{"formula": "SrCaYO3", "sg": "C2/m", "xc": "MACE-MPA-0 (machine-learned potential)", "volume [A^3/atom]": 15.7}
{"formula": "GdYSc2O6", "sg": "No. 31", "xc": "hybrid DFT (HSE06)", "net spin moment [μB per atom]": 0.70}
{"formula": "SrCo2GeP", "sg": "No. 107", "case": "(100)-oriented surface, 3.8 Å thin film", "xc": "DFT (r2SCAN)", "mean nearest-neighbour (NN) spacing [Å]": 2.362, "distance between the top and bottom atomic planes of the slab [Å]": 4.174, "minimum distance between any two atoms [Å]": 2.114}
{"formula": "BaLa4FeCu4O13", "sg": "No. 83", "case": "neutral point defect Cu_La, supercell size: 46 atoms", "xc": "hybrid DFT (HSE06)", "remark": "doubtful", "net magnetic moment of the simulation cell (spin only) [μB]": 8, "maximum local spin moment [μB]": 4.132}